Calculated properties

Q: What does DD-PBE0 on HSE06 geometries give for Ga on Al's site next to interstitial O in alpha-Al2O3 in R-3c (charge +1, spin 1/2, about C1 symmetry, nucleus: Al with 6 O at 1.76 to 1.96 Å, 1.77 Å from the atom with the most spin)?
A: The quadrupole coupling eQVzz/h of ²⁷Al is -11.0 MHz and the net spin on the atom (in its Voronoi cell) is -0.004 electrons.